Computed values

crystal & space group & system & theory & remark & result \\
\hline
diamond cubic Si & Fd-3m & Bi on Si's site next to C on Si's site, charge +1, C3v symmetry & r2SCAN & - & ⟨d(C–Si)⟩ (defect C, 3 neighbors, 64-site cell, 1 k-point) 1.989 angstrom; total magnetic moment (spin contribution) 0 Bohr magnetons \\
a-In–Ga–Zn–O with cation ratio In:Ga:Zn = 5:1:6 & - & O atom (bonded to 2 In and 2 Zn; 3.21 Å from the defect) at an O vacancy holding one H (charge +1; as H on metal; the missing O was bonded to 2 In and 2 Zn; nearest metals Zn at 2.0 Å, In at 2.3 Å, Zn at 2.4 Å, In at 2.5 Å and Zn at 2.9 Å) & HSE06 on r²SCAN geometries & such values missed their lab check; a learned potential made the glass & C_Q(¹⁷O) 3.12 MHz \\
reaction SiH2Cl2* → SiHCl2* + H* on Si-terminated CoSi2(111) precovered with 5.4 SiCl per nm² & - & supercell area of 1.12 nm² & r²SCAN+rVV10//rev-vdW-DF2 & not checked against measurements & energy of reaction with all species adsorbed separately -0.48 eV \\
cyclo[C(CHCH2)CH(O)CHCHCHCH](ads) on Ru(10-15) & - & - & rev-vdW-DF2 & this method missed its lab check & formation energy relative to CH4(g), H2O(g) and H2(g) 5.80 eV \\
a-InZnO (In:Zn = 1:1) & - & O atom (bonded to 2 In and 2 Zn; 3.48 Å from the defect) at an O vacancy (charge +2; the missing O was bonded to 3 In and 1 Zn; nearest metals Zn at 2.1 Å, In at 2.2 Å, In at 2.5 Å, In at 2.7 Å and Zn at 3.4 Å) & LAK on r²SCAN geometries & such values missed their lab check; a learned potential made the glass & C_Q(¹⁷O) -1.24 MHz \\
freestanding (11-20)-oriented α-Al2O3 (corundum structure, R-3c) film 6 cation layers thick & - & indexed with a = 4.8 Å, b = 4.8 Å, c = 13.0 Å, coverage of 2 H2O per 36 Å² on each surface & LDA on r²SCAN+rVV10 geometries & the same calculation in r2SCAN+rVV10 missed its lab check & surface energy per unit area (mean of both faces, relative to the crystal and free H2O at 0 K) 0.25 J m-2; reaction energy per H2O taken up by the bare film (negative if exothermic) -2.389 eV \\
a-In2O3 & - & O atom (bonded to 4 In; 2.76 Å from the defect) at an O vacancy holding one H (charge +1; as H on metal; the missing O was bonded to 4 In; nearest metals In at 2.0 Å, In at 2.5 Å, In at 2.6 Å, In at 3.0 Å and In at 3.7 Å) & HSE06 on r²SCAN geometries & such values missed their lab check; a learned potential made the glass & C_Q(¹⁷O) 3.62 MHz \\
a-In–Ga–Zn–O with cation ratio In:Ga:Zn = 3:1:2 & - & Ga atom (neighbours O at 1.85, 1.91, 1.96, 1.98 and 2.00 Å; nearest metal Zn at 2.95 Å; 2.64 Å from the defect) at interstitial H (charge +1; as a hydroxyl; nearest metals Zn at 2.4 Å, In at 2.5 Å, Ga at 2.6 Å, Ga at 2.9 Å and In at 2.9 Å) & r2SCAN & such values missed their lab check; a learned potential made the glass; includes a lasting rearrangement of the glass; the sign means little, as η is near 1 & quadrupole interaction constant C_Q of the ⁷¹Ga nucleus 8.3 MHz; asymmetry parameter η of the electric field gradient tensor 1 \\
a-Si3N4 with an areal density of 4.3 per nm² for NH2 and 4.3 per nm² for NH & - & reaction [C5H7O2]* + Ru(C6H6)(chd) → [C5H7O2]Ru(C6H6)* + chd (Ru(C6H6)(chd) = (benzene)(1,3-cyclohexadiene)ruthenium) at a full inhibitor layer of acetylacetone (enol) (bound by Hacac + NH2* → C5H7O2* + NH3; 3.4 per nm²), surface cell area 1.16 nm² & optB88-vdW//r²SCAN+rVV10 & not checked against measurements; its edge-sharing tetrahedra may be unusually reactive; one patch of a glass that a learned potential made; the slab has a lower form & energy of the separated products relative to the separated reactants 2.51 eV \\
unsupported (001) slab of rutile TiO2 (space group P42/mnm) containing 10 cation layers & - & in-plane lattice constants optimized, areas taken before relaxation, unpassivated & one-shot HSE06 on r²SCAN+rVV10 orbitals and geometries & not checked against measurements; one-shot gaps come out too wide in this compound; the k-mesh can miss a band edge & electron affinity E_vac − EC (avg. of both sides) 2.83 eV; calculated VBM–CBM gap (counting any surface states) 4.15 eV \\
Ne + Nb system (two neutral atoms in free space) & - & lowest-energy state found, classical scattering from the repulsive branch, as a function of c.m. collision energy & scalar-relativistic Hartree-Fock & not checked against measurements & elastic momentum-transfer cross section Qm at 100 eV 3.15 Å²; elastic momentum-transfer cross section Qm at 300 eV 1.78 Å²; elastic momentum-transfer cross section Qm at 1000 eV 0.903 Å²; elastic momentum-transfer cross section Qm at 3000 eV 0.413 Å² \\
amorphous In-Ga-Zn oxide (In:Ga:Zn = 1:3:6) & - & O atom (bonded to 1 Ga and 3 Zn; 3.59 Å from the defect) at an O vacancy (charge 0; the missing O was bonded to 1 In, 1 Ga and 2 Zn; nearest metals Ga at 1.7 Å, Zn at 1.7 Å, Zn at 1.9 Å, In at 2.8 Å and Ga at 3.5 Å) & r2SCAN & such values missed their lab check; a learned potential made the glass & C_Q(¹⁷O) 4.06 MHz; asymmetry parameter η of the electric field gradient tensor 0.64 \\